W4VB3 (No. 63)
functional: r2SCAN
ρ_calc: 14.87 g/cm³
E_hull (compound itself excluded from the hull): 46 meV atom⁻¹
E_coh per atom: 7.31 eV atom⁻¹
total DOS at the Fermi energy: 0.42 per eV per atom

TiTa3V3Cr5 (Pm)
functional: r2SCAN
ρ_calc: 9.90 g/cm³
E_hull (compound itself excluded from the hull): 26 meV atom⁻¹
E_coh per atom: 5.05 eV atom⁻¹
total DOS at the Fermi energy: 0.46 per eV per atom

Mn2Ti4O (No. 227)
functional: r2SCAN
max. atomic moment: 2.56 μ_B
saturation magnetization: 0.29 T
absolute DOS spin polarization at EF: 11 %
energetic preference for ferromagnetism over the lowest-lying alternative ordering: 25 meV per magnetic atom

InxGa1−xAs (x = 0.6875)/In0.125Al0.8125Ga0.0625As0.4375Sb0.5625 heterostructure (substrate: In0.75Al0.25As(001))
functional: HSE06 + SOC
Ec(second layer) - Ec(first layer): 1.18 eV
Ev(first layer) - Ev(second layer): -0.0764 eV
calculated energy gap of the first layer: 0.405 eV
calculated energy gap of the second layer: 1.51 eV

trigonal La2O3(01-11)/monoclinic TaON(100)
functional: r2SCAN+rVV10 with HSE06 band edges
Ev(film) - Ev(substrate): -0.412 eV
Ec(film) - Ec(substrate): 1.78 eV

trigonal SiO2(10-10)/hexagonal LiO(0001)
functional: r2SCAN+rVV10 with HSE06 band edges
Ev(film) - Ev(substrate): -2.15 eV
Ec(film) - Ec(substrate): 1.35 eV

tetragonal BaMoO4(101)/hexagonal CdSe(10-10) junction
functional: r2SCAN+rVV10
interfacial work of separation: 0.467 J m⁻²
smallest cross-interface atomic separation: 2.28 Å
dipole-induced potential shift at the interface: -1.56 eV

AlxGa1−xN (x = 0.625)/AlN heterostructure (substrate: AlN(0001))
functional: HSE06 + SOC
Ec(second layer) - Ec(first layer): 0.644 eV
calculated energy gap of the first layer: 4.69 eV
calculated energy gap of the second layer: 5.64 eV

Pt(001) on top of HfSiO4(100) (zircon structure)
functional: r2SCAN+rVV10
remark: this method failed a lab check: a work of adhesion's change between two substrates
interfacial work of separation: 1.08 J m⁻²
Wad (capped at 2γ_metal): 1.08 J m⁻²
Young–Dupré contact angle: 125 deg

tetragonal ZnF2(100)/monoclinic NiWO4(010) junction
functional: r2SCAN+rVV10
interfacial work of separation: 0.671 J m⁻²
smallest cross-interface atomic separation: 2.01 Å
dipole-induced potential shift at the interface: 0.508 eV

hexagonal InN(10-10)/tetragonal Ba2CaWO6(101), fit 3
functional: r2SCAN+rVV10 with HSE06 band edges
Ev(film) - Ev(substrate): 1.10 eV
Ec(film) - Ec(substrate): -2.46 eV

Fm-3m LiF(100) on P-3m1 CaMg2As2(10-11)
functional: r2SCAN+rVV10
interfacial work of separation: 0.384 J m⁻²
smallest cross-interface atomic separation: 2.04 Å
dipole-induced potential shift at the interface: -1.06 eV